Simulation summary

Pb$_2$Sn$_2$Se$_2$STe (space group Cm, monoclinic), (001) plane strained biaxially by +2% | r²SCAN | elastic strain energy: 3.320 meV per atom | half-trace of the in-plane stress tensor (compression negative): 0.811 GPa
Sc$_2$GaN$_3$ (space group P2$_1$/m, monoclinic) | GGA-PBEsol | formation enthalpy: -1.41 eV atom⁻¹